According to ωB97M-V//r2SCAN+rVV10, tricarbonyl(trimethylenemethane)ruthenium adsorbed on a full inhibitor layer of aniline (bound by aniline → aniline*; 3.3 per nm²), less one molecule per cell, on F-terminated amorphous HfO$_{2}$ (6.7 F nm⁻²) (1.19 nm² periodic slab model) (remark: not checked against measurements; one patch of a glass that a learned potential made; the slab has a lower form) has a molecular E$_{ads}$, negative for exothermic adsorption of -0.75 eV.

At the transition-state theory on optB88-vdW//r2SCAN+rVV10 level, the reaction O-H* + Al(iBu)3 → O-Al(iBu)2* + isobutane (Al(iBu)3 = triisobutylaluminium) at a full inhibitor layer of (dimethylamino)trimethylsilane (bound by SiMe3(NMe2) + H* → SiC3H9* + C2H7N; 0.7 per nm²) on methylated amorphous SiO2 (a model of SiOCH), with 2.8 Si-CH3 and 1.4 OH per nm² (1.45 nm² cell, gas at 10 Pa) (remark: not checked against measurements; one patch of a glass that a learned potential made; the slab may have a lower form; with estimated vibrations) shows an Arrhenius activation energy for reaction from the adsorbed state (250 °C) of 1.48 eV, a log10[k(250 °C)/s⁻¹] for the adsorbed precursor state reacting of -2.5, a log10 of the reverse rate constant in s⁻¹ at 250 °C of -11.7, a log10 of the first-order rate constant for desorption of the gaseous product in s⁻¹ at 250 °C of 11.7 and a log10 of the probability of reaction per gas-surface collision at 250 °C of -11.4.